DFT results

We ran transition-state theory on optB88-vdW//r²SCAN+rVV10 on the reaction O-H* + Ru(acac)2(CO)2 → O-Ru(acac)(CO)2* + Hacac (Ru(acac)2(CO)2 = bis(acetylacetonato)dicarbonylruthenium) on amorphous SiO2 with 4.1 OH/nm² (1.45 nm² cell, gas at 10 Pa) (remark: not checked against measurements; one patch of a glass that a learned potential made; the slab has a lower form) and found that its Arrhenius activation energy of the gaseous product's desorption step, 250 °C is 1.95 eV and its log10(k_des/s⁻¹) of the gaseous product at 250 °C is 0.1.
When the reaction O-H* + SiPh(OMe)3 → O-SiPh(OMe)2* + MeOH (SiPh(OMe)3 = trimethoxy(phenyl)silane) on amorphous Al2O3 with 7.2 OH per nm² (2.22 nm² cell, gas at 10 Pa) is calculated with transition-state theory on HSE06-D3(BJ)//r²SCAN+rVV10 (remark: not checked against measurements; one patch of a glass that a learned potential made; the slab has a lower form; with estimated vibrations), the Arrhenius activation energy of the gaseous product's desorption step, 250 °C is 0.68 eV and the log10(k_des/s⁻¹) of the gaseous product at 250 °C is 10.0.
When the reaction C2H3O2* + H* → AcOH at a full inhibitor layer of acetic acid (bound by AcOH + NH2* → C2H3O2* + NH3; 4.3 per nm²) on amorphous Si3N4 with surface densities of 4.3 NH2 and 4.3 NH per nm² (1.16 nm² cell) is calculated with transition-state theory on HSE06-D3(BJ)//r²SCAN+rVV10 (remark: r2SCAN+rVV10 missed its lab check on layers' densities and losses; its edge-sharing tetrahedra may be unusually reactive; one patch of a glass that a learned potential made; the slab has a lower form), the Arrhenius activation energy of the gaseous product's desorption step, 250 °C is 2.12 eV and the log10(k_des/s⁻¹) of the gaseous product at 250 °C is -2.1.
When the reaction Ru(tmm)(CO)3 → Ru(tmm)(CO)2* + CO (Ru(tmm)(CO)3 = tricarbonyl(trimethylenemethane)ruthenium) at a full inhibitor layer of (dimethylamino)trimethylsilane (bound by SiMe3(NMe2) + H* → SiC3H9* + C2H7N; 2.5 per nm²), less one molecule per cell, on amorphous HfO2 with 6.7 OH per nm² (1.19 nm² cell, gas at 10 Pa) is calculated with transition-state theory on HSE06-D3(BJ)//r²SCAN+rVV10 (remark: not checked against measurements; one patch of a glass that a learned potential made; with estimated vibrations), the Arrhenius activation energy of the gaseous product's desorption step, 250 °C is 0.27 eV and the log10(k_des/s⁻¹) of the gaseous product at 250 °C is 11.3.
When the reaction O-H* + Ru(EtCp)2 → O-Ru(EtCp)* + EtCpH (Ru(EtCp)2 = bis(ethylcyclopentadienyl)ruthenium) at a full inhibitor layer of aniline (bound by aniline + OH* → C6H6N* + H2O; 3.9 per nm²), less one molecule per cell, on amorphous Ta2O5 with 4.7 OH per nm² (1.27 nm² cell, gas at 10 Pa) is calculated with transition-state theory on r²SCAN+rVV10 (remark: not checked against measurements; one patch of a glass that a learned potential made; the slab has a lower form; with estimated vibrations), the Arrhenius activation energy of the gaseous product's desorption step, 250 °C is 1.73 eV, the lg(A/s⁻¹), desorption of the gaseous product, T = 250 °C is 19.6 and the log10(k_des/s⁻¹) of the gaseous product at 250 °C is 2.9.